DFT results

Calculations on one N atom replacing one O atom in amorphous In-Ga-Zn oxide (In:Ga:Zn atomic ratio 4:1:1) (O site originally coordinated by four In atoms at 2.14, 2.18, 2.24 and 2.40 Å) with HSE (remark: a learned potential made the glass; not checked against measurements, and a related check on crystals missed; the RPA puts such levels lower in energy; one site in one model) yield a transition level below conduction band (+1/-1) of 0.59 eV. With r²SCAN, we obtain for interstitial oxygen in amorphous indium gallium oxide (In:Ga = 3:1) (at a site where it rests at charge 0 as a peroxide ion, with O bonded to Ga at 2.03 Å, Ga at 2.03 Å, In at 2.22 Å, and O bonded to In at 2.25 Å, In at 2.29 Å) (remark: a learned potential made the glass; not checked against measurements, and a related check on crystals missed; a single hole may be bound too weakly; one site in one model) a transition level below conduction band (0/-1) of 0.31 eV, a transition level below conduction band (-1/-2) of 1.05 eV, a transition level above valence band (0/-1) of 1.08 eV and a transition level above valence band (-1/-2) of 0.34 eV. Calculations on one N atom replacing one O atom in amorphous In-Ga-Zn oxide (In:Ga:Zn atomic ratio 1:4:1) (average over sites) with HSE (remark: a learned potential made the glass; not checked against measurements, and a related check on crystals missed; the RPA puts such levels lower in energy) yield a transition level below conduction band (+1/-1) of 1.07 eV. With r²SCAN, we obtain for Cl on O's site in amorphous In-Ga oxide (In:Ga = 1:2) (at an O site originally bonded to Ga at 1.83 Å, In at 2.06 Å, In at 2.15 Å) (remark: a learned potential made the glass; not checked against measurements; one site in one model; in a larger cell the conduction band may take its electrons) a transition level below conduction band (+1/-1) of -0.60 eV. With r²SCAN, we obtain for F on O's site in amorphous In-Ga oxide (In:Ga = 1:5) (at an O site originally bonded to Ga at 1.83 Å, Ga at 1.95 Å, Ga at 1.95 Å) (remark: a learned potential made the glass; not checked against measurements; one site in one model; in a larger cell the conduction band may take its electrons) a transition level below conduction band (+1/-1) of -0.72 eV. With HSE06 (relaxed in HSE06), we obtain for hydrogen interstitial in low-density a-InGaZnO4 with a density of 5.24 g cm⁻³ (independent structural model 5 with 168 atoms) (remark: a learned potential made the glass; not checked against measurements; the RPA puts such levels lower in energy) a transition level below conduction band (+1/-1, between each charge's most stable site, counting only the hydride at -1) of -0.65 eV and a transition level below conduction band (+1/-1, between each charge's most stable site) of -0.37 eV. With HSE06 (relaxed in HSE06), we obtain for an interstitial O2 molecule in amorphous In-Ga oxide (In:Ga = 2:1) (at a site beside a void where it rests at charge 0 as a triplet O2 molecule, with O bonded to In at 2.60 Å, and O bonded to In at 2.54 Å) (remark: a learned potential made the glass; not checked against measurements, and a related check on crystals missed; one site in one model; includes a lasting rearrangement of the glass) a transition level below conduction band (0/-2) of 0.86 eV, a transition level below conduction band (0/-1) of 0.79 eV and a transition level below conduction band (-1/-2) of 0.92 eV. With HISS, we obtain for V_O in a-In-Zn-O (In:Zn = 1:2) (independent structural model 1 with 156 atoms) (remark: a learned potential made the glass; not checked against measurements) a transition level below conduction band (+2/0, between each charge's most stable site) of -0.13 eV. Calculations on one N atom replacing one O atom in amorphous In-Ga-Zn oxide (In:Ga:Zn atomic ratio 2:1:3) (on the oxygen site formerly bound to gallium at 1.86 Å, zinc at 1.99 and 2.07 Å and indium at 2.24 Å) with HISS (remark: a learned potential made the glass; not checked against measurements, and a related check on crystals missed; a single hole may be bound too weakly; one site in one model) yield a transition level below conduction band (+1/0) of 1.48 eV, a transition level below conduction band (0/-1) of 1.85 eV, a transition level above valence band (+1/0) of 1.67 eV and a transition level above valence band (0/-1) of 1.30 eV. Calculations on one N atom replacing one O atom in amorphous In-Ga-Zn oxide (In:Ga:Zn atomic ratio 4:2:3) (on the oxygen site formerly bound to gallium at 1.88 Å, zinc at 2.05 and 2.06 Å and indium at 2.41 Å) with HISS (remark: a learned potential made the glass; not checked against measurements, and a related check on crystals missed; one site in one model) yield a transition level below conduction band (+1/-1) of 1.48 eV and a transition level above valence band (+1/-1) of 1.83 eV. Calculations on a molecule of O2 occupying an interstice in an amorphous oxide of In and Zn in the atomic ratio 1:3 (at a site beside a void where it rests at charge -1 as a superoxide ion, with O bonded to Zn at 2.15 Å, Zn at 2.31 Å, and O bonded to Zn at 2.06 Å, Zn at 2.21 Å) with r²SCAN (remark: a learned potential made the glass; not checked against measurements, and a related check on crystals missed; one site in one model; in a larger cell the conduction band may take its electrons) yield a transition level below conduction band (-1/-2) of 0.08 eV. With HSE, we obtain for V_O in a-Ga-Zn-O (Ga:Zn = 1:1) (independent structural model 6 with 162 atoms) (remark: a learned potential made the glass; not checked against measurements; the RPA puts such levels lower in energy) a transition level below conduction band (+2/0, between each charge's most stable site) of 0.34 eV.